Calculated properties

r2SCAN gives Cs2SnBrCl3I2 (Amm2) a mh* (harmonic average over directions) of 0.877 m0 and an energy relative to the ordered Fmm2 structure of 6.100 meV atom⁻¹.